compound & system & theory & remark & shortest bond from adsorbate Cl to surface Zn [Å] & shortest bond from adsorbate Al to surface O [Å] & largest change in Al-Cl bond length on adsorption [Å] & largest change in Al-C bond length on adsorption [Å] & largest change in C-H bond length on adsorption [Å] \\
\hline
AlMe2Cl adsorbed on hydroxylated wurtzite ZnO(0001), with 5.6 bridging OH per nm² & intact molecule, surface coverage 0.92 nm^-2 & r2SCAN+rVV10 & the slab has an unscreened polarization field; at best metastable, as a reacted form is lower in r2SCAN+rVV10; a bond of the surface opens & 2.40 & 1.77 & 0.197 & 0.049 & 0.012 \\